Simulation summary

Task: estimate the r²SCAN+rVV10 result for a (40-1)-oriented surface of Hg2Te5Tl5 (C2/m, No. 12).
Answer: surface energy 0.35 J/m²